Simulation summary

A neutral Nb-on-Ti antisite in TiNb2 [I4/mmm] (27-atom cell) was studied in r2SCAN meta-GGA (remark: doubtful: the result may have an error that comes from the set-up or the analysis), where its average nearest-neighbor outward relaxation at the defect site equals 0.004 Å.